LDA run on Rb₃AsO₄ in P6₃ finished: theoretical direct gap E_g,dir = 2.409 eV
r²SCAN+SOC run on Sc₂GaP in R3̄m finished: DOS within ~0.2 eV of E_F = 0.398 states/eV per atom, average Fermi velocity = 5.735 10⁵ m/s